Q: What does r2SCAN+rVV10 give for CsPmSnS₃ (P2₁/m)?
A: The energy of formation is -1.6 eV per atom.

Task: estimate the r2SCAN+rVV10 result for RbBiGeSe₃ (P2₁/m).
Answer: energy of formation -0.7 eV per atom

Q: What does DFT-r2SCAN give for Cs₂KZrF₆ (R3̄)?
A: The energy of formation is -3.3 eV per atom.

Task: estimate the DFT-r2SCAN result for Zr2CoGa8 (P4/mmm).
Answer: energy of formation -0.4 eV per atom

Q: What does DFT-r2SCAN give for HfTiC (C2/m)?
A: The energy of formation is -0.7 eV per atom.

Task: estimate the DFT-r2SCAN result for Pd₅AlGe (P4/mmm).
Answer: energy of formation -0.6 eV per atom

Task: estimate the DFT-r2SCAN result for Ag₂ZnAuF₆ (P1̄).
Answer: energy of formation -1.5 eV per atom

Q: What does DFT-r2SCAN give for Mn₂CoNi (P4/mmm)?
A: The energy of formation is -0.2 eV per atom.

Task: estimate the DFT-r2SCAN result for Ta3VCr8 (P3m1).
Answer: energy of formation 0.1 eV per atom

Task: estimate the r2SCAN+rVV10 result for RbI₃O₈ (P4̄).
Answer: energy of formation -0.6 eV per atom

Task: estimate the DFT-r2SCAN result for SrYNi₂Si₄ (Amm2).
Answer: energy of formation -0.7 eV per atom

Q: What does DFT-r2SCAN give for BaMg3Ga (P21/m)?
A: The energy of formation is -0.2 eV per atom.

Task: estimate the DFT-r2SCAN result for Hf₅Rh₆In (Immm).
Answer: energy of formation -0.9 eV per atom

Task: estimate the DFT-r2SCAN result for Na₆Si₂S₇ (C2/c).
Answer: energy of formation -1.2 eV per atom

Q: What does r2SCAN+rVV10 give for C₁₂H₁₂Cl₄N₂Pt (P1̄)?
A: The energy of formation is -0.2 eV per atom.

Q: What does DFT-r2SCAN give for Ba₃Pd₃Cu (C2/m)?
A: The energy of formation is -0.5 eV per atom.

Task: estimate the DFT-r2SCAN result for Y₂Pt₆ZnB (R3̄m).
Answer: energy of formation -1.0 eV per atom

Q: What does DFT-r2SCAN give for YScCuIn (F4̄3m)?
A: The energy of formation is -0.4 eV per atom.

Task: estimate the DFT-r2SCAN result for La₂Ge₃ (Immm).
Answer: energy of formation -0.8 eV per atom

Q: What does DFT-r2SCAN give for RhZn2Ga (P21/m)?
A: The energy of formation is -0.4 eV per atom.

Q: What does r2SCAN+U give for ordered Mg₀.₅Cd₀.₅Cr₂O₄ (F4̄3m)?
A: The energy of formation is -2.4 eV per atom.

Task: estimate the r2SCAN+rVV10 result for Mn₃IrTe₈ (R3̄m).
Answer: energy of formation -0.4 eV per atom

Q: What does r2SCAN+U give for KCoTc₂O₈ (P3̄)?
A: The energy of formation is -1.7 eV per atom.

Task: estimate the DFT-r2SCAN result for Nb₂VSb (Ama2).
Answer: energy of formation -0.3 eV per atom